DFT results

1. Sn4SeS5 (Pm, monoclinic): rVV10 enthalpy of formation -0.5 eV per atom
2. CoAsO4 (C2/m): HSE06+D3(BJ) calculated energy gap 4.3 eV
3. In2BP3 (I-4m2, tetragonal), -1% biaxial strain in the (001) plane: HSE06 calculated energy gap 1.1 eV
4. Mg2CdS2Se (R3m, rhombohedral), at 2 GPa: r2SCAN mean atomic volume 24 Å^3/atom
5. GaSn2CuO4 (C2/m, monoclinic): PBEsol (remark: without LO-TO splitting) highest Γ-point phonon frequency 640 cm-1
6. Ni7Ge (Fm-3m), +2.4% biaxial strain in the (001) plane: r2SCAN+rVV10 magnetic moment per atom 0.5 Bohr magnetons per atom
7. InRuBa2O6 (Fm-3m, cubic), +1.5% biaxial strain in the (111) plane: LDA (remark: not the ground state) magnetic moment per atom 0.3 Bohr magnetons per atom
8. Mg3STe2 (P-3m1, trigonal), -1% biaxial strain in the (10-10) plane: HSE06 mean atomic volume 23 Å^3/atom
9. Pb7SnNi2 (C2, monoclinic): PBEsol enthalpy of formation 0.1 eV per atom
10. CaMg3O4 (Cmmm, orthorhombic): r2SCAN mean atomic volume 10 Å^3/atom
11. In2Al3P5 (R3m): r2SCAN theoretical density 3.432 g/cm3, average nearest-neighbour interatomic distance 2.400 angstrom, a 3.991 angstrom, cell length c 48.99 angstrom, average distance from the P site to its 4 nearest neighbors 2.448 angstrom
12. Pd3NiCo4Si4 (I-42m, tetragonal), on the lattice of Pt4NiPd3Si4: PBEsol magnetic moment per atom 0.2 Bohr magnetons per atom
13. CuGePSe (R3m, rhombohedral): HSE06 lowest Γ-point phonon frequency excluding acoustic modes (imaginary reported as negative) 63.38 cm-1
14. SnPb2MgSe4 (C2/m, monoclinic), at 2 GPa: HSE06 longest Pb bond length in the first coordination shell 3.154 angstrom, volume strain εV -3.490 %
15. CdMg4STe4 (Imm2): HSE06 enthalpy of formation -1.0 eV per atom
16. CaAu (Cmcm, orthorhombic): r2SCAN (remark: doubtful) average electron speed at the Fermi level 5.370 10⁵ m/s
17. CaIn2O4 (calcium indium oxide) (P2_1/m, monoclinic): HSE06 hole effective mass (harmonic mean over directions) 1.718 mₑ, Hill-averaged shear modulus GH 41.97 GPa, Young's modulus (Voigt–Reuss–Hill average) 111.1 GPa, highest Γ-point phonon frequency of the simulation cell 589.4 cm-1, Hill-averaged Poisson ratio 0.324, polycrystalline longitudinal sound velocity 5.362 km s⁻¹
18. La2CrMoO8 (C2), +1% uniaxial strain along [001]: PBEsol largest local spin magnetic moment μ_spin 1.413 μB, E(ε) − E(0) 0.172 meV atom⁻¹, σ (uniaxial, tension positive) 0.327 GPa
19. GaNaFr2Cl5F (I4mm, tetragonal): r2SCANh (remark: doubtful: it includes the strain energy of another functional's geometry) enthalpy of mixing ΔH_mix from the Fm-3m end members Fr2NaGaF6 and Fr2NaGaCl6 19.24 meV atom⁻¹
20. zinc blende SiGe (F-43m, cubic), +2.4% biaxial strain in the (111) plane: HSE06 calculated min. direct gap 1.925 eV, E(ε) − E(0) 15.66 meV atom⁻¹, mean in-plane normal stress in the tension-positive convention 4.582 GPa
21. Al2AuZr (P4/mmm, tetragonal), on the lattice of ZrAuGa2: PBEsol electrical resistivity at 300 K 15 μΩ-cm
22. Ga2ZnSrO5 (C2, monoclinic): r2SCAN theoretical density 5.370 g/cm3, average nearest-neighbour interatomic distance 1.918 angstrom, a 7.118 angstrom, b-axis lattice constant 10.24 angstrom, cell length c 3.246 angstrom, lattice angle β of the conventional cell 103.2 °
23. Si4GeSn3 (Cm, monoclinic), -2% uniaxial strain along [100]: SevenNet-l3i5 (machine-learned potential) E(ε) − E(0) 2.361 meV atom⁻¹, σ (uniaxial, tension positive) -1.446 GPa
24. PbNa2GeTe4 (I-42m, tetragonal): r2SCAN me* 0.26 mₑ
25. Al2NaS3I (Cm, monoclinic), on the lattice of AgAl2S3I: r2SCAN average nearest-neighbour interatomic distance 2.326 angstrom, average distance from the Na site to its 4 nearest neighbors 2.694 angstrom
26. trigonal silver dicyanamide (AgC2N3), +2.25% shear strain between [0001] and [11-20]: HISS calculated min. direct gap 5.224 eV
27. CuTaTi (P4/nmm, tetragonal): SevenNet-l3i5 (machine-learned potential) mean atomic volume 16 Å^3/atom
28. Al3PAs2 (Pmm2, orthorhombic): HSE06 calculated min. direct gap 2.054 eV
29. ZnMg5O6 (P4/mmm, tetragonal), +1% biaxial strain in the (001) plane: r2SCAN mean atomic volume 9 Å^3/atom
30. Tl3La3Se2STe3 (Cm, monoclinic): PBEsol enthalpy of formation -1.3 eV per atom
31. ZnO (zinc monoxide) (P6_3/m, hexagonal): PET-OMAD-S (machine-learned potential) mean κ_lat (T = 300 K) 9.368 W/m·K, lattice thermal conductivity perpendicular to the c axis at room temperature 7.081 W/m·K, lattice contribution to the c-axis thermal conductivity at room temperature 13.94 W/m·K, orientation-averaged phonon thermal conductivity at room temperature for isotopically pure material 9.644 W/m·K; vs measured: ZnO (P63mc): thermal conductivity = 60 W/(m K) (ceramic, 298 K, 0.5% porosity), thermal conductivity = 54 W/(m K) (single crystal, along c, 300 K); ZnO (wurtzite, P63mc): thermal conductivity = 60 W/(m K) (in the basal plane)
32. Cd5S2SeTe2 (R3m, rhombohedral): PBEsol lowest Γ-point phonon frequency excluding acoustic modes (imaginary reported as negative) 21.96 cm-1, mean κ_lat (T = 300 K) 2.799 W/m·K, lattice thermal conductivity perpendicular to the c axis at room temperature 3.250 W/m·K, orientation-averaged phonon thermal conductivity at room temperature for isotopically pure material 2.832 W/m·K